Computed values

[r2SCAN meta-GGA] Ir1 Sn1 Te1 (space group P21/c), -1.5% equibiaxial strain in (001): mean in-plane stress, positive in tension = -4.255 GPa
[DFT (PBEsol)] L21 TiCo2Al, +1.2% equibiaxial strain in (001) (remark: without LO-TO splitting): top optical phonon = 357 cm-1
[DFT (PBEsol)] Cu2 Ir1 Zn3 Zr3 (space group P-62m): volume = 15.8 Å³/atom
[DFT (PBEsol)] H1 La1 S1 (space group P63/mmc): elastic constant C13 = 51.11 GPa, elastic constant C33 = 130.5 GPa, elastic constant C44 = 58.47 GPa, Poisson's ratio (Hill average) = 0.229, longitudinal speed of sound in a polycrystal = 5.449 km/s, transverse speed of sound in a polycrystal = 3.229 km/s